DFT results

Formula; Symmetry; Case; Method; Remark; Result
Ca2Ir4NiP3; P-4m2, tetragonal; Ir-site Cu (site 3 of 3), site fraction 1/12; PBEsol; doubtful: it relaxed to a cell whose proportions differ from the given one's by over 8%; electronic DOS in a window of about ±0.4 eV centered on the Fermi energy 0.515 states/eV per atom
VAu6Cu; Pmmm, orthorhombic; Cu-site Ag, site fraction 1/4; PBEsol; -; "electronic DOS in a window of about ±0.4 eV centered on the Fermi energy 0.708 states/eV per atom; net μ_spin per cell 0.000 μ_B; largest local spin magnetic moment μ_spin 2.486 μ_B"
LaAl2Si2; P-3m1; neutral Al interstitial, 45-atom cell; r²SCAN+SOC; -; electronic DOS in a window of about ±0.4 eV centered on the Fermi energy 0.326 states/eV per atom
La4PdAg3; P4/mmm; Zn substituting for Pd, 1 in 4; HSE12; -; electronic DOS in a window of about ±0.4 eV centered on the Fermi energy 0.622 states/eV per atom
Nb2WSi3C6; P3m1, trigonal; C-site Sn (site 1 of 6), site fraction 1/24; r²SCAN+SOC; -; electronic DOS in a window of about ±0.4 eV centered on the Fermi energy 0.286 states/eV per atom
Sc3ZnO; Pm-3m, cubic; O-site N, site fraction 1/7; r2SCAN; -; electronic DOS in a window of about ±0.4 eV centered on the Fermi energy 0.426 states/eV per atom
TiCu3Al2; P63/mmc, hexagonal; -; PBEsol; -; electronic DOS in a window of about ±0.4 eV centered on the Fermi energy 0.467 states/eV per atom
CaCoNiGe2; I-4m2; neutral Co vacancy, 25-atom cell; PBEsol; -; "electronic DOS in a window of about ±0.4 eV centered on the Fermi energy 0.625 states/eV per atom; spin polarization near the Fermi level 0.92 %; net μ_spin per cell 0.753 μ_B; largest local spin magnetic moment μ_spin 0.157 μ_B"
Hf4Mn; I4/m, tetragonal; neutral C interstitial defect, 25-atom simulation cell; LDA; -; electronic DOS in a window of about ±0.4 eV centered on the Fermi energy 0.984 states/eV per atom
Ti3InN2; P63/mmc; neutral In vacancy, 48-atom cell; PBEsol; -; electronic DOS in a window of about ±0.4 eV centered on the Fermi energy 0.560 states/eV per atom
Nb2MoRu; P4/mmm; neutral Nb-on-Ru antisite, 32-atom cell; PBEsol; -; electronic DOS in a window of about ±0.4 eV centered on the Fermi energy 0.551 states/eV per atom
TaCoSi; Pnma; Hf substituting for Ta, 1 in 8; r2SCAN; -; electronic DOS in a window of about ±0.4 eV centered on the Fermi energy 0.432 states/eV per atom
LiCu3; R-3m, rhombohedral; -; HSE06; -; electronic DOS in a window of about ±0.4 eV centered on the Fermi energy 0.238 states/eV per atom
Nb2ZnAl3; P63/mmc, hexagonal; Zn-site Li, site fraction 1/6; MS1; -; electronic DOS in a window of about ±0.4 eV centered on the Fermi energy 0.346 states/eV per atom
LaNi2Al3; P6/mmm; neutral Al-on-Ni antisite, 54-atom cell; LDA; -; electronic DOS in a window of about ±0.4 eV centered on the Fermi energy 0.591 states/eV per atom
WSnS2Se2; -; Se-site Te (2-fold site) in a sheet, doped with 12.5% tellurium; LDA; doubtful; electronic DOS in a window of about ±0.4 eV centered on the Fermi energy 0.400 states/eV per atom
YPd3AuB; P6/mmm; Lu substituting for Y (18-fold site), 1 in 6; HSE06; -; electronic DOS in a window of about ±0.4 eV centered on the Fermi energy 0.302 states/eV per atom
Ag2NiAu; Cmmm; -; PBEsol+SOC; -; electronic DOS in a window of about ±0.4 eV centered on the Fermi energy 0.966 states/eV per atom
Hf3Fe2Ni; P4/mmm, tetragonal; -; LAK; -; electronic DOS in a window of about ±0.4 eV centered on the Fermi energy 0.630 states/eV per atom
Pd2Cu3; C2/m; Au substituting for Pd, 1 in 12; MS-B86bl; -; electronic DOS in a window of about ±0.4 eV centered on the Fermi energy 0.429 states/eV per atom
NaSr2Ta3O9; P-3m1, trigonal; neutral Na on the Sr site, 30-atom simulation cell; HSE06; -; electronic DOS in a window of about ±0.4 eV centered on the Fermi energy 0.155 states/eV per atom
TiPt3Se8; P-3m1, trigonal; neutral vacancy on the Pt sublattice (site 2 of 2), 36-atom simulation cell; r²SCAN+D3(BJ); -; electronic DOS in a window of about ±0.4 eV centered on the Fermi energy 0.281 states/eV per atom
Nb5WCN5; Cm, monoclinic; neutral vacancy on the N sublattice (site 2 of 5), 36-atom simulation cell; PBEsol; -; electronic DOS in a window of about ±0.4 eV centered on the Fermi energy 0.290 states/eV per atom
Ag2InSe2S; Cc; -; PBEsol; -; "electronic DOS in a window of about ±0.4 eV centered on the Fermi energy 0.491 states/eV per atom; G_VRH 10.23 GPa; isotropic Young's modulus in the Voigt–Reuss–Hill (VRH) scheme 29.03 GPa; isotropic Poisson ratio (VRH) 0.418; longitudinal wave velocity of the polycrystalline aggregate 3.578 km s⁻¹; isotropic aggregate V_S 1.339 km s⁻¹"